Calculated properties

At the RPBE//r2SCAN+rVV10 level, the reaction HI(g) → I(surface) + 1/2 H2(g) on I-adsorbed Ir(111) (θ = 3.9 I/nm², initially adsorbate-free surface) (0.76 nm² cell) (remark: r2SCAN+rVV10 missed its lab check) shows a mean energy change of the reaction on going from zero to this coverage of -1.17 eV.

At the PBE0-D3(BJ) level, the gas-phase reaction HfCl4(OMe2) → HfCl4 + Me2O shows a length of the Hf-O bond to the dissociating ligand before dissociation of 2.354 Å, a total Wiberg-Mayer bond order to the dissociating ligand of 0.28, a relaxed bond stiffness (inverse compliance) of the bond being cleaved of 64 N/m, a net charge on the dissociating ligand in the undissociated reactant from Bader analysis of 0.04 e and a vertical bond dissociation energy, electronic energy only of 113 kJ/mol.

According to DFT-r2SCAN, an O atom (bonded to 1 In, 1 Ga and 2 Zn; 3.94 Å from the defect) at an O vacancy (charge 0; the missing O was bonded to 1 In, 1 Ga and 1 Zn; nearest metals In at 1.6 Å, Ga at 1.6 Å, Zn at 2.7 Å, Zn at 3.1 Å and Ga at 3.4 Å) in amorphous InGaZnO4 (remark: such values missed their lab check; a learned potential made the glass; the sign means little, as η is near 1) has a NQCC C_Q for ¹⁷O of 3.45 MHz and a η (EFG) of 0.95.

According to CCSD(T)//ωB97X-D3(BJ), the gas-phase dissociative ionization e⁻ + TaF3Cl2 → TaF3Cl + Cl⁺ + 2 e⁻ (remark: not checked against measurements) has an Eth (thermochemical, 0 K) of 17.05 eV.

At the DFT-r2SCAN level, W on Hf's site in HfZrO4 (space group Pc) (net spin 1 μB at charge -5 and 0 μB at charge -6) (remark: one charge is never the lowest (negative U); the same atoms are lower as another defect; an unsure charge correction; one charge would lose its carrier to a band) shows a ΔQ (-5/-6) of 6.45 amu^½ Å and a maximum atomic displacement between charge states -5 and -6 of 0.50 Å.

At the r2SCAN on HSE06 geometries level, Fe replacing Al in alpha-Al2O3 (charge 0, spin 5/2, about C3 symmetry, nucleus: Al with 6 O at 1.85 to 1.97 Å, 3.56 Å from the atom with the most spin, mean of 3 alike) shows a ²⁷Al CQ of 2.08 MHz and a Voronoi atomic spin population ρ of 0.003 electrons.

At the r2SCAN with semicore states level, an O atom (bonded to 3 Ga at 1.81 to 1.94 Å) in amorphous In-Ga-Zn oxide (In:Ga:Zn = 1:4:1) (defect-free, quenched sample 1) (remark: such values missed their lab check; a learned potential made the glass) shows a NQCC C_Q for ¹⁷O of 4.83 MHz.

At the DFT-PBEsol level, As migration by the interstitial mechanism in rutile SnO2 (space group P42/mnm) (path: the lowest for long-range travel, charge +3) (remark: depends on the cell's size; a rival form or path lies close; not checked against measurements) shows a volume of migration, defined as +∂Em/∂p of -1.2 Å3, a biaxial strain sensitivity of the activation energy for migration, (001) plane, tension positive of 238 meV/% and a strain sensitivity of the diffusion (migration) barrier, ∂Em/∂ε, uniaxial stress along [100], tension positive of 46 meV/%.

At the DFT-r2SCAN level, interstitial C at the coincidence interface of tetragonal MoSi2(110) with Ru(0001) (one solute atom per 1.24 nm², matched at 7:19 surface cells, rotated by 4.2°, Ru strained by 1.6% and 1.3%) (remark: not checked against measurements; an idealized interface, with no sites tried inside the Ru; the conductor would break within itself first) shows a ΔEFS of an interstitial solute, bulk MoSi2 site to MoSi2 fracture surface (negative if bound) of -4.27 eV.

According to DFT-HSE06, a Ge vacancy near the interface of pseudomorphic Si0.75Ge0.25 on Si(001) (7.6 Å into the Si0.75Ge0.25 from interface 1, at a site bonded to 2 Ge + 2 Si) (remark: one site in one model; this method missed its lab check) has an effective Hubbard correlation energy U of the defect at charge +1 of 0.08 eV and an effective Hubbard correlation energy U of the defect at charge 0 of 0.58 eV.

According to DFT-r2SCAN, K on C's site in 3C-SiC (space group F-43m) (charge +3) has a K displacement from the ideal lattice site of 0.00 Å.

According to DFT-PBEsol, the band of the umbrella of CH3 bonded to Si (2 modes per cell) at the reacting site after the step O-H* + SiMe3Cl → O-SiMe2Cl* + CH4 on SiO2(101) (α-cristobalite, 4.9 single silanols/nm²) (1.6 nm² cell) (remark: such values missed their lab check in r2SCAN+rVV10; the product may have lower forms) has a mean harmonic wavenumber weighted by IR intensity of 1222 cm⁻¹.

At the transition-state theory on r2SCAN+rVV10 level, the reaction Hf(NO3)4 → Hf(NO3)3* + NO3* on a-HfO2 with a surface OH coverage of 6.7 per nm² (1.19 nm² cell, gas at 10 Pa) (remark: this method missed its lab check on sticking probabilities; a higher saddle may lie on the way; a lower, reacted state exists; one patch of a glass that a learned potential made) shows an Ea(from adsorbed state, 250 °C) in the Arrhenius rate law of 0.27 eV, a log10 of the forward prefactor in s⁻¹ at 250 °C, with the adsorbed state as the initial state of 13.8, a log k (base 10, k in s⁻¹) for the surface reaction from the adsorbed state at 250 °C of 11.2, a lg(k_rev/s⁻¹), T = 250 °C of 7.9 and a log₁₀ of the forward reaction rate per surface site (s⁻¹) at 250 °C, back reaction ignored of 4.0.

At the transition-state theory on rev-vdW-DF2//r2SCAN+rVV10 level, MoF6 adsorbed on a full inhibitor layer of ethanol (bound by EtOH → C2H5O* + ½ H2; 6.7 per nm²) on clean (100) surface of TiN (1.78 nm² cell) (remark: not checked against measurements; each molecule is taken to wait as the bound ion; it binds more strongly between the inhibitors; its electronic state is in doubt; the adsorbed precursor is ionized, so this holds only at about one per cell; with estimated vibrations) shows an Arrhenius desorption activation energy of the intact molecule at 400 °C of 1.12 eV, a 250 °C rate constant for desorption as the intact molecule, as log10(k/s⁻¹) of 4.5, a 400 °C rate constant for desorption as the intact molecule, as log10(k/s⁻¹) of 6.9 and a 550 °C rate constant for desorption as the intact molecule, as log10(k/s⁻¹) of 8.4.

At the transition-state theory on rev-vdW-DF2//r2SCAN+rVV10 level, the reaction N-H* + HfCl4 → N-HfCl3* + HCl at a full inhibitor layer of methanesulfonic acid (bound by MeSO3H + NH2* → CH3SO3* + NH3; 3.4 per nm²), less one molecule per cell, on a-Si3N4 with 4.3 NH2/nm² and 4.3 NH/nm² (1.16 nm² cell, gas at 10 Pa) (remark: not checked against measurements; its edge-sharing tetrahedra may be unusually reactive; one patch of a glass that a learned potential made; the slab has a lower form; with estimated vibrations) shows a −kB d ln k_des/d(1/T) of the gaseous product at 250 °C of 0.35 eV and a common logarithm of k_des in s⁻¹ for the volatile product at 250 °C of 12.4.

According to PBE0-D3(BJ)/SMD//B3LYP-D4, the aqueous cleavage of the Si-Ge bond of SiH(GeH3)2-GeH3 (a cluster model of SiGe) by HF (3 further explicit waters, etchant at 1 mol/L, associative path) (remark: this method missed its lab check) has a ΔGRC relative to isolated reactants (T = 25 °C) of 27.5 kJ/mol, a ΔG of the first intermediate (adduct) vs. separated reactants at 25 °C of 82.3 kJ/mol, a free energy of the second transition state (Si–Ge bond breaking and hydrogen transfer) with respect to the isolated reactants at 25 °C of 110.5 kJ/mol, a Gibbs free energy of the second intermediate (bond cleaved, new group on the central atom) relative to the separated reactants at 25 °C of 102.6 kJ/mol and a Gibbs free energy of the product complex relative to the separated reactants at 25 °C of -4.9 kJ/mol.

At the r2SCAN ΔSCF level, a Zn atom (neighbours O at 1.88, 1.97, 1.98 and 2.05 Å; nearest metal Zn at 2.78 Å) in non-crystalline In–Ga–Zn oxide with [In]:[Ga]:[Zn] = 3:1:2 (defect-free, quenched sample 2) (remark: not checked against measurements; a learned potential made the glass) shows a ΔEB(Zn 2p) with respect to the pristine-film Zn average of -0.07 eV.

At the rev-vdW-DF2 level, CHCHCHCH* → CHCHCCH* + H* on the Si-terminated (10-11) surface of hexagonal MoSi2 (remark: not checked against measurements) shows a ΔrE for separately adsorbed species of -0.34 eV.

According to r2SCAN-D4/SMD//B3LYP-D4, the rupture of the Si–N linkage of Si(OH)3-NH2, a molecular model of silicon nitride, by HF together with H3PO4 in aqueous medium (3 further explicit waters, etchant at 1 mol/L, its parts already together, associative path) (remark: this method missed its lab check; ωB97M-V's Si-N barriers are far below those from measured etch rates) has a Gibbs free energy barrier at 25 °C (largest rise from the reactants or any preceding minimum) of 26.5 kJ/mol and a common logarithm of the transition-state theory (TST) rate per bond per second with 1 molar pre-associated etchant at 25 °C of 8.2.

At the B3LYP-D4/C-PCM level, the fourth transition state in the aqueous cleavage of the Si-N bond of Si(SiH3)(NH2)2-NHSiH3 (a cluster model of silicon-rich nitride) by water (3 further explicit waters, in pure water, associative path; at this point: Si-N breaks) shows a Si–N(leaving group) distance of 2.581 Å and a magnitude of the imaginary wavenumber of 83 cm⁻¹.

According to harmonic transition-state theory on r2SCAN+rVV10//rev-vdW-DF2, SiF_ads + H_ads → HF_ads + Si_ads on nickel-terminated δ-Ni2Si(100) (lattice constants b < a < c) (remark: the same calculation in rev-vdW-DF2 missed its lab check on barriers; the surface itself rearranges) has a log10 of the backward rate constant in site⁻¹ s⁻¹ at 300 °C and unit coverages of 8.7.

According to r2SCAN+rVV10, a free-standing (001) film of 6 cation layers cut from monoclinic (P21/c) ZrO2 (with 4 H2O taken up on each face per 27 Å² cell) (remark: not checked against measurements) has an energy with respect to the bulk monoclinic (P21/c) phase and isolated H2O at 0 K of -290.2 meV per cation.

At the PBEsol + Boltzmann transport with a constant mean free path level, IrLi (space group No. 187) (r2SCAN structure) (remark: the same calculation in r2SCAN missed its lab check; so anisotropic that a polycrystal's value can lie far from the mean; numerically unsure, as it hardly conducts in one direction) shows an ordinary Hall coefficient R0 at 295 K in a weak field parallel to a (negative for electron-like carriers) of 1.10 ×10⁻¹⁰ m³/C, a RH (ordinary, B → 0, B ∥ c, T = 295 K, negative if electron-like) of 1.09 ×10⁻¹⁰ m³/C and a directionally averaged low-field Hall coefficient R0 at T = 295 K of 1.10 ×10⁻¹⁰ m³/C.

According to a collision-limit estimate on CCSD(T)//PBE0-D3(BJ), the gas-phase reaction Zr(tBu)(OMe)3 → Zr(OMe)3 + tBu (remark: not checked against measurements) has an upper limit of log10 k∞ (k∞ in s⁻¹) at 200 °C of -7.8, an upper limit of log10 k∞ (k∞ in s⁻¹) at 300 °C of -2.8 and an upper limit of log10 k∞ (k∞ in s⁻¹) at 400 °C of 0.7.

According to rev-vdW-DF2, the reaction N2H4* → 2 NH2* on Ni(111) has a breaking N–N bond length in the transition state of 2.11 Å, an abs(ν_imag) at the TS, rigid slab of 300 cm⁻¹, a net Bader charge of the adsorbate at the transition state of -0.23 e and a ΔZPE‡ (forward) of -0.15 eV.

According to ωB97M-V//ωB97X-D3(BJ), the gas-phase dissociative ionization e⁻ + SiCl2(SMe2) → SiCl2 + Me2S⁺ + 2 e⁻ (remark: not checked against measurements) has an Eth (thermochemical, 0 K) of 9.28 eV.

At the ωB97M-V/SMD//B3LYP-D4 level, the aqueous cleavage of the Si-O bond of Si(CH2Cl)(OH)2-OSiH3 (a cluster model of a low-k film or a silane's monolayer) by OH⁻ (3 further explicit waters, etchant at 1 mol/L, associative path) (remark: this method missed its lab check) shows a Gibbs free energy barrier at 25 °C (largest rise from the reactants or any preceding minimum) of 54.0 kJ/mol, a lg(k/s⁻¹) per bond from Eyring theory at 25 °C and c(etchant) = 1 mol/L of 3.3 and a base-10 logarithm of the second-order rate constant per bond in L/(mol·s) from the Eyring equation at 25 °C and infinite dilution of 5.6.

At the PBE0-D3(BJ)//ωB97X-D3(BJ) level, gaseous TaCl5(NHMe2) (name: pentachloro(dimethylamine)tantalum) (remark: not checked against measurements) shows an ionisation energy (vertical) of 10.13 eV, an AIE (cation is a loosely bound fragment complex) of 8.76 eV, a vertical electron affinity of 1.90 eV, an adiabatic EA of 2.18 eV and an anion VDE of 2.45 eV.

According to r2SCAN + Landauer transport, the Σ13 (510)[001] symmetric tilt grain boundary in bcc Mo (remark: this method missed its lab check) has a specific resistance (resistance × area) of 0.587 fΩ m², a mean electron reflection probability of 42.0 % and a G/A (Landauer) of 0.7161 ×10¹⁵ S/m².

At the DFT-r2SCAN level, the complex formed by C replacing O and Zn replacing Ga in beta-Ga2O3 (space group No. 12) (charge +3, at a 4-fold site of Ga and a 3-fold site of O, C1 symmetry, local vibrational mode: the 2nd highest of 3) (remark: its lab check passed, but had no case like this) shows a ¹²C→¹³C isotope shift of the harmonic frequency for the defect's C atom of -38.5 cm⁻¹.

According to HISS + transition-state theory with a kT/h prefactor, dangling bond on a silicon atom with two Si and one O nearest neighbors, in the vicinity of the Al2O3/Si(001) interface (0.6 Å into the Si from interface 1, the upper (001) face of Si against Al2O3, total charge 0, reaction: Si-H + H′2 → Si-H′ + HH′) (remark: one path at one site in one model; the same calculation in HSE06 missed its lab check) has a log10(kf/s⁻¹) with zero-point energy correction at 125 °C of -15.8, a log10(kf/s⁻¹) with zero-point energy correction at 400 °C of -3.8, a common logarithm of the zero-point-corrected back-reaction rate in s⁻¹ at 125 °C of -15.8 and a common logarithm of the zero-point-corrected back-reaction rate in s⁻¹ at 400 °C of -3.8.

According to PBEsol + Boltzmann transport with a constant mean free path, SnRhZr (space group No. 189) (r2SCAN structure) (remark: the same calculation in r2SCAN missed its lab check; so anisotropic that a polycrystal's value can lie far from the mean) has an ordinary Hall coefficient R0 at 295 K in a weak field parallel to a (negative for electron-like carriers) of 14.0 ×10⁻¹⁰ m³/C, a RH (ordinary, B → 0, B ∥ c, T = 295 K, negative if electron-like) of 28.5 ×10⁻¹⁰ m³/C and a directionally averaged low-field Hall coefficient R0 at T = 295 K of 18.8 ×10⁻¹⁰ m³/C.